Formula, Space group, Case, Theory, Remark, Result
"atomic O adsorbed on GaAs(100)-(2×2), ending in As-S pairs", -, coverage 0.78 per nm², r2SCAN+rVV10, a bond of the surface opens, "Bader charge on the adsorbate (net, positive for electron loss) -1.23 e; vacuum energy level shift on adsorption 0.00 eV; modulus of the adsorbate's Hirshfeld-projected spin magnetic moment 0.00 Bohr magnetons"
"Si3N4 (amorphous, surface NH2: 4.3 nm⁻², surface NH: 4.3 nm⁻²)", -, "etch step (*N)2(*NH)SiF + HF(g) + H2O(g) → (*N)(*NH)SiF2 + *NH + H2O(g) (HF breaking the Si-N back bond (to *N), with H2O as the proton's relay), at the Si that starts bonded to F at 1.61, N at 1.70, N at 1.78 and N at 1.82 Å, whose 1.78 Å bond breaks, 1.16 nm² cell", r2SCAN+rVV10, "one patch of a glass that a learned potential made; one site of one small amorphous model; the surface is metastable, as it has a lower form", ZPE correction to the activation energy from the adsorbed state -0.05 eV; ZPE correction to ETS (referenced to the separated reactants) 0.14 eV; ZPE contribution to E_coads of both molecules before reaction 0.19 eV
"H-transfer step from adsorbed AlH2F to the Rh(111) surface, AlH2F* → AlHF* + H*", -, -, harmonic transition-state theory on rev-vdW-DF2, this method missed its lab check on barriers; a bond is so stretched that an adsorbate may be little more than its pieces, "lg(k_rev/s⁻¹) at 300 °C, site-normalised, unit coverages 12.5"
"O2 (one molecule) on hexagonal bilayer SiO2 (free-standing, no defects)", -, in its physisorption well, rev-vdW-DF2 on r2SCAN+rVV10 geometries, -, total spin magnetic moment 2 Bohr magnetons
perovskite SrZrO3, -, "(110) film at -2% biaxial strain, space group Pnma", PBEsol, not checked against measurements, "lowest optical phonon frequency at q = 0 (20-atom cell, no non-analytic correction) 97 cm-1; highest Γ-point optical phonon frequency (20-atom cell, without LO-TO splitting) 793 cm-1"
reaction Ni(CH2CHCH2)Cp(g) + SiH3CH3(g) → NiSi(s) + CpH(g) + CH3CHCH2(g) + 1/2 H2(g) + CH3(g), -, -, rev-vdW-DF2, "this method missed its lab check, putting depositions too far uphill", reaction energy from total electronic energies 0.03 eV; Gibbs free energy of reaction at 200 °C and 1 bar partial pressure of each gas -1.01 eV; Gibbs free energy of reaction at 300 °C and 1 bar partial pressure of each gas -1.22 eV; Gibbs free energy of reaction at 400 °C and 1 bar partial pressure of each gas -1.43 eV
a free-standing (111) film of 5 cation layers cut from polar orthorhombic (Pca21) HfO2, -, "polar axis c, with 1 × (O replaced by 2 F) on each face per 45 Å² cell", one-shot HSE06 on r2SCAN+rVV10 orbitals and geometries, this method missed its lab check; the k-mesh can miss a band edge, bulk-referenced IP on the positive side of the polarization 7.56 eV; ionization energy (IE) from the bulk VBM at the face with negative polarization charge 9.90 eV
Mo, Im-3m, Be on Mo's site, PBEsol, this method missed its lab check, "trace of the relaxation volume tensor -4.9 Å³; biaxial strain coefficient of the formation energy, (110) plane, tensile strain positive 93 meV/%; strain derivative of the defect formation energy under uniaxial tension along [100] 42 meV/%"
otherwise H-covered Si(001)-2×1, -, "reaction F* + H* → HF(g) (recombinative desorption) at the two atoms of one dimer (Ge-F and Ge-H), 2.36 nm² cell", ωB97M-V//r2SCAN+rVV10, r2SCAN+rVV10 missed its lab check on barriers, "Ea 2.01 eV; backward barrier from the adsorbed products 0.42 eV; maximum uphill energy along the full pathway through desorption, from any state to any later one 2.01 eV"
"P-doped silica glass (PSG, atomic P/Si = 1/8, Si32P4O74 supercell)", -, "reaction Si-O + HCl → Si-Cl + H-O of one molecule with one Si-O bond, at one 1.61 Å bond picked as typical, with the attacked Si bonded to 4 O, and the leaving O to 2 Si at an angle of 158° to the bond, with the molecule beside it, before it reacts", r2SCAN+rVV10, the glass is a bond-switching model, atoms-in-molecules (AIM) charge on the Si undergoing attack 3.28 e; partial charge (Bader) on the leaving O -1.64 e; net Bader charge on the reacting molecule's Cl -0.39 e; transferred-H Bader charge 0.38 e
w-ZnO:Mg with Mg at 66.7% of cation sites, -, "(0001) film at +2% biaxial strain, one quasi-random Mg32Zn16O48 cell", r2SCAN+rVV10, -, ρ 3.798 g/cm^3; effective polar phonon frequency normal to the c axis 477 cm-1; effective polar phonon frequency (∥ c) 389 cm-1
Ge (germanium), -, "substitutional rhodium, charge -1, no free-carrier scattering, 1e20 defects/cm³", PBEsol (partly with r2SCAN force constants) + T-matrix and Boltzmann transport, "the same calculation in r2SCAN missed its lab check on dopants that give free carriers; rough, as its electronic state depends on the k-points; the host's gap nearly or wholly closes in this functional; the force constants are rough; sensitive to a small gap between the defect's levels", average inverse phonon lifetime due to defects at 0.5 THz 6.0 ns⁻¹; average inverse phonon lifetime due to defects at 1 THz 120 ns⁻¹; average inverse phonon lifetime due to defects at 1.5 THz 31 ns⁻¹; average inverse phonon lifetime due to defects at 2 THz 66 ns⁻¹; average inverse phonon lifetime due to defects at 3 THz 66 ns⁻¹; average inverse phonon lifetime due to defects at 4 THz 14 ns⁻¹
bare W(110), -, "reaction MoCp2H2 → C10H11Mo* + H* (by C-H scission; MoCp2H2 = bis(cyclopentadienyl)dihydridomolybdenum) at a full inhibitor layer of butanethiol (bound by BuSH → C4H9* + S* + ½ H2; 2.7 per nm²), 1.48 nm² cell", optB88-vdW//r2SCAN+rVV10, "not checked against measurements; the inhibitors move aside, over an unknown barrier", ΔEr for forming the adsorbed products from the non-interacting reactants -2.02 eV
180°-twisted (antiparallel) SnS2 bilayer whose stacking slides from AbC AcB to AbC BaC, -, "at -4% biaxial strain, sites lettered from the bottom, anions in capitals", optB86b-vdW, the same calculation in r2SCAN+rVV10 missed its lab check; sensitive to the choice of valence shells, "domain wall (DW) width (shear type, Frenkel-Kontorova estimate) 4.11 nm"
cubic diamond (carbon), -, "nitrogen interstitial, in its lowest form at each charge", HSE06, -, "CTL (+1/0) referenced to the valence band edge, cell volume changed hydrostatically by -1.5% 0.709 eV; CTL (+1/0) referenced to the valence band edge, cell volume changed hydrostatically by +1.5% 0.704 eV; charge transition level ε(+1/0) relative to the VBM at -2% biaxial strain in the (001) plane, most favorable defect orientation 0.483 eV; charge transition level ε(+1/0) relative to the VBM at +2% biaxial strain in the (001) plane, most favorable defect orientation 0.588 eV; ε(+1/0) − E_VBM for the lowest-energy orientation under [110] uniaxial stress at -1% strain 0.639 eV; ε(+1/0) − E_VBM for the lowest-energy orientation under [110] uniaxial stress at +1% strain 0.674 eV"
"Cl_i defect in amorphous In-Ga-Zn oxide, cation ratio In:Ga:Zn = 5:1:3", -, "Fermi level at the conduction band minimum, against ½Cl2", HISS, a learned potential made the glass; not checked against measurements, standard deviation of the site-dependent formation energy for the charge state q = -1 0.43 eV